Computed values

According to transition-state theory on rev-vdW-DF2//r²SCAN+rVV10, the reaction O-SiH2(NMe2)* + NH3 → O-SiH2(NH2)* + HNMe2 (co-reactant's ligand exchange; following O-H* + SiH2(NMe2)2 → O-SiH2(NMe2)* + HNMe2; the grafted Si is bonded to one O of the surface) on α-cristobalite SiO2(101) surface with 4.9 single silanol groups/nm² (lateral cell size 1.63 nm²) (remark: r2SCAN+rVV10 missed its lab check on barriers; a higher saddle may lie on the way) has a decadic logarithm of the unimolecular rate constant (s⁻¹) for reaction of the adsorbed complex at 300 °C of 3.9 and a decadic logarithm of the unimolecular rate constant (s⁻¹) for reaction of the adsorbed complex at 400 °C of 4.9.